amorphous In-Ga oxide (In:Ga = 2:1), O atom (bonded to 2 In and 1 Ga; to 3 In without the defect; 2.90 Å from the defect) at interstitial H (charge -1; as a hydroxyl; nearest metals Ga at 2.4 Å, In at 2.5 Å, In at 2.6 Å, In at 2.6 Å and In at 2.9 Å)
functional: r²SCAN
remark: not checked against measurements; a learned potential made the glass; it may ionize in a larger cell; metals trap two of the electrons, and in HSE06 such forms are almost never as stable as charge +1; without the cell's charged background, about 0.2 eV higher per unit of positive charge; with the core hole its sign may differ
O 1s binding energy shift in the initial-state approximation, relative to the O mean in the pristine film: -0.03 eV
change in the atom's initial-state O 1s binding energy on introducing the defect: -0.15 eV

ferroelectric orthorhombic hafnium(IV) oxide, (Ti_Hf + V_O) complex, charge -1, spin 1/2, on the O site with 4 Hf at a mean 2.18 Å, about C1 symmetry, nucleus: Hf with 6 O at 2.05 to 2.22 Å, 3.35 Å from the atom with the most spin, mean of 2 alike
functional: r2SCAN on HSE06 geometries
remark: hardly checked against measurements for such a metal; the electron may be partly the host's own; the isotropic part lacks core polarization
¹⁷⁷Hf Fermi contact hyperfine interaction: -25.2 MHz
¹⁷⁷Hf anisotropic hyperfine parameter b (A∥ = a + 2b): -1.17 MHz

SiCl₃I adsorbed on the Co/Si-terminated CoSi₂(110) surface
functional: rev-vdW-DF2
shortest I-Co distance (adsorbate I, surface Co): 2.68 angstrom
d_Cl–Si of the adsorbed species: 2.04 angstrom
d_Si–I of the adsorbed species: 2.49 angstrom

host-atom diffusion in bulk Mo
functional: PBEsol
remark: the same calculation in r2SCAN missed its lab check
migration barrier of the Mo self-interstitial: 0.03 eV

corundum (aluminum(III) oxide), (Hf_Al + Hᵢ) complex, spin state with total moment 0 μB for defect charge 0 and 1 μB for defect charge -1
functional: HISS
remark: such values missed their lab check
emission FWHM at 0 K for hole capture in charge state -1: 0.74 eV

OSiMe3- and OH-terminated amorphous SiO₂ (2.1 and 2.1 per nm², respectively), surface Si atom (bonded to O and 2 C, and to O of the adsorbate; 1.7 Å below the adsorbate-free surface's top heavy atom) beside reacted atomic O (turned into CH3O (with CH3 from the slab, on Si)), adsorbate coverage of 0.69 per nm²
functional: r2SCAN ΔSCF on r2SCAN+rVV10 geometries
remark: its lab check passed, but had no case like this; one small patch, and a learned potential made the glass; the surface is metastable, as it has a lower form; other products may be lower
E_B(Si 2p3/2) (adsorbate-free surface E_vac = 0, calibrated to one experimental line): 106.31 eV
Si 2p3/2 CLS relative to the substrate component: -2.08 eV
Si 2p3/2 core-level shift excluding final-state screening, relative to the same line of the substrate: -1.92 eV
final-state component of the Si 2p3/2 CLS (referenced to the substrate line): -0.16 eV

4H-carborundum, (As_Si + Mg_Si) complex, 4H polytype, charge +1, spin 1, on the hexagonal site of Si and the quasi-cubic site of Si, about Cs symmetry, nucleus: Si with 4 C at 1.85 to 1.89 Å, 3.77 Å from the atom with the most spin, mean of 2 alike
functional: PBEsol on HSE06 geometries
remark: the isotropic part lacks core polarization
²⁹Si isotropic hf coupling (A_xx + A_yy + A_zz)/3: 8.33 MHz
anisotropic ²⁹Si hyperfine constant b (A∥ = a + 2b): -0.97 MHz

single Br atom interacting with a perfect free-standing monolayer of 1H-MoS₂
functional: HSE06-D3(BJ) on r2SCAN+rVV10 geometries
remark: r2SCAN+rVV10 missed the one such barrier measured; bonds of the sheet break open; new bonds form within the sheet; the top may be in a higher spin state; the atom probably desorbs more easily than it passes; partly strain, at r2SCAN+rVV10's lattice constant
energy barrier for passing through the sheet from the landing site: 8.21 eV

monoclinic zirconium(IV) oxide (space group P2₁/c), (Cl_O + Nb_Zr) complex, charge -1, spin 1/2, on the O site with 3 Zr at a mean 2.09 Å, about C1 symmetry, nucleus: O with 3 Zr at 2.09 to 2.26 Å and 1 Nb at 2.18 Å, 2.18 Å from the atom with the most spin
functional: HSE06
¹⁷O A-tensor eigenvalue of smallest magnitude: 0.35 MHz
principal component of A(¹⁷O) with the second-largest magnitude: 4.39 MHz
largest-magnitude principal value of the ¹⁷O hyperfine tensor: -8.78 MHz
core correction A_1c to the ¹⁷O Fermi-contact hyperfine coupling: 2.13 MHz

substitutional Pb solute at the (221)[1-10] Σ9 symmetric tilt grain boundary of fcc Cu, coverage of 1 Pb per 0.39 nm² of grain boundary, strained in tension perpendicular to the boundary at 0 K without Poisson contraction, 80-site bicrystal supercell with a smallest lateral dimension of 5.1 Å and boundaries separated by 12 Å
functional: r²SCAN
remark: not checked against measurements
last normal stress before it first gives way: 1.1 GPa

the aqueous oxidation of the Si-H bond of SiH-H on an edge of a ten-atom cage cut from silicon and capped with H, as on a (100) face (a cluster model of silicon) by H2O2 with F⁻, 3 further explicit waters, etchant at 1 mol/L, its parts already together, multistep oxidation
functional: LC-ωPBE-D3(BJ)/SMD//B3LYP-D4
remark: this method missed its lab check
Gibbs energy of activation at 25 °C taken as the largest increase from the reactants or any preceding minimum: 150.2 kJ/mol
log10 of the per-bond transition state theory rate in s⁻¹ at 25 °C with 1 M preformed etchant complex: -13.5

clean W(110) surface, O atom (in C5H7CuO2; bonded to C and Cu) of the adsorbed product of the step Cu(acac)2 → Cu(acac)* + acac*, adsorbate coverage of 0.88 per nm²
functional: r2SCAN ΔSCF on r2SCAN+rVV10 geometries
remark: not checked against measurements; the product may have lower forms
E_B(O 1s) + Φ(adsorbate-free surface) − E_B(O 1s of O bonded to 2 H in gas-phase H₂O): -3.71 eV
O 1s binding-energy shift excluding final-state relaxation, with the pre-adsorption surface work function added (reference: O bonded to 2 H in gas-phase H₂O): 1.39 eV
final-state (FS) term of the O 1s CLS (ref. O bound to 2 H in H₂O gas, adsorbate-free surface WF added): -5.10 eV

elemental silicon (Si), (In_Si + Niᵢ) complex, Q = 0, S = 1/2, point group ~Cs
functional: HSE06
total indium spin population: 0.10 electrons
total nickel spin population: 0.42 electrons
total silicon spin population: 0.48 electrons

an isolated pair of neutral Ta and Pb atoms, lowest electronic state found
functional: scalar-relativistic r2SCAN
highest occupied orbital eigenvalue ε_H at 1 Å: -4.82 eV
highest occupied orbital eigenvalue ε_H at 1.1 Å: -4.67 eV
highest occupied orbital eigenvalue ε_H at 1.2 Å: -5.32 eV
highest occupied orbital eigenvalue ε_H at 1.3 Å: -5.07 eV
highest occupied orbital eigenvalue ε_H at 1.4 Å: -4.91 eV
highest occupied orbital eigenvalue ε_H at 1.5 Å: -4.77 eV

non-crystalline Ga-Zn oxide of metal composition Ga:Zn = 1:2, O atom (neighbours Zn at 1.93 Å (which has 3 O), Zn at 1.95 Å (4 O), Zn at 1.98 Å (5 O), Zn at 2.01 Å (4 O); 2.67 Å from the defect) at an O vacancy holding one H (charge -1; as H on metal; the missing O was bonded to 1 Ga and 3 Zn; nearest metals Zn at 1.8 Å, Zn at 1.9 Å, Ga at 2.3 Å, Zn at 2.4 Å and Zn at 3.3 Å)
functional: HSE06 ΔSCF on r2SCAN geometries
remark: not checked against measurements; a learned potential made the glass; metals trap two of the electrons, and in HSE06 such forms are almost never as stable as charge +1; includes a lasting rearrangement of the glass; without the cell's charged background, about 0.2 eV higher per unit of positive charge
O 1s XPS binding energy shift vs. the mean over O atoms in the defect-free film: -0.57 eV

wurtzite GaN co-doped with Sr (25% of cation sites) and Ti (25% of cation sites), no applied stress, one SQS realization with cell contents Ga₂₄Sr₁₂Ti₁₂N₄₈
functional: LDA
remark: the same calculation in HSE06 missed its lab check
theoretical energy band gap (counting any defect levels): 1.4 eV

GaAlAs₂ (P-4m2) doped with zinc to 6.8×10²⁰ cm⁻³ (6.25% of the gallium sites), ordered alloy, neutral dopants in a periodic supercell, undoped r2SCAN lattice parameters, without SOC
functional: LAK on r2SCAN geometries
remark: the same calculation in HSE06 missed its lab check
optical effective mass along c of the undoped host in the rigid-band approximation at the same hole concentration: 0.498 m0
optical effective mass perpendicular to the c axis of the undoped host in the rigid-band approximation at the same hole concentration: 0.499 m0

the aqueous reaction H3PO4 + Si(OH)2(CF3)(OSiH3) → Si(OH)2(CF3)(OP(O)(OH)2) + SiH3(OH), undissociated molecules at 1 mol/L in pure water, no explicit solvent
functional: LC-ωPBE-D3(BJ)/SMD//B3LYP-D4
remark: checked against only a few measurements
free-energy change ΔG from reactants to products at 25 °C: 18.7 kJ/mol

TiO₂-terminated (001) face of tetragonal SrTiO₃, bare to begin with, after each of 0.8 O per nm² is replaced by 2 Cl, 1.21 nm² slab cell
functional: r2SCAN+rVV10
remark: from a provisional projection
arithmetic mean of the Cl-Ti ICOHP over added Cl atoms bonded to 2 Ti: -2.44 eV
ICOBI_avg (Cl–Ti) for added Cl with 2 Cl–Ti bonds: 0.39

interstitial oxygen in amorphous indium gallium zinc oxide (In:Ga:Zn = 2:1:1), site hosting a peroxo group at defect charge 0, one O having Ga and In neighbors at 2.01 and 2.18 Å respectively, its partner three In at 2.20, 2.21 and 2.60 Å
functional: r²SCAN
remark: a learned potential made the glass; not checked against measurements, and a related check on crystals missed; the RPA puts such levels lower in energy; one site in one model; includes a lasting rearrangement of the glass
transition level ε(0/2-) measured down from the CBM: 0.65 eV

clean Au(111) surface, Cl atom (bonded to 3 Au of the surface) of the adsorbed product of the step MoO2Cl2 → MoO2Cl* + Cl*, adsorbate coverage of 0.86 per nm²
functional: RPBE ΔSCF on r2SCAN+rVV10 geometries
remark: its lab check passed, but had no case like this; the real surface's full reconstruction is left out; the product may have lower forms
Cl 2p3/2 core-level binding energy relative to E_F (calibrated against one experimental peak): 197.56 eV

elementary step SiBr₃CH₃(ad) → SiBr₃(ad) + CH₃(ad) on HfSi(210) terminated by Si atoms (axis order b < c < a)
functional: RPBE//rev-vdW-DF2
remark: not checked against measurements
reaction energy at infinite separation of the adsorbed species: -0.32 eV

an O vacancy near the interface of amorphous SiO2 on amorphous InGaZnO4, 2.2 Å into the amorphous InGaZnO4 from interface 2
functional: HISS
remark: one site in one model; the glass itself may hold the carrier; includes a wider rearrangement of the stack; an unsure charge correction; a lower structure may be missing; the same calculation in HSE06 missed its lab check
E_t − E_v (+2/0), a-InGaZnO₄: 3.34 eV

Ge(100)-(2×1):H with one H on each dimer atom, etch step (*Ge)2(*GeH)GeF + F(g) → (*Ge)2GeF2 + *GeH• (F• breaking the Ge-Ge dimer bond), 1.28 nm² slab cell
functional: rev-vdW-DF2//r2SCAN+rVV10
remark: r2SCAN+rVV10 missed its lab check on barriers; a barrierless path may exist; its electronic state is in doubt; semilocal DFT tends to lower or remove radicals' barriers
activation energy from the initial state: 0.20 eV
transition-state energy relative to the separated reactants: -3.37 eV
E_a,rev: 0.17 eV